Computed values

monoclinic ordered Zr₀.₅Ti₀.₅Ag₄ in C2/m, monoclinic
functional: LDA (VWN)
remark: doubtful: it includes the strain energy of another functional's geometry
mixing enthalpy with respect to Immm ZrAg₄ and Immm TiAg₄: 1.442 meV atom⁻¹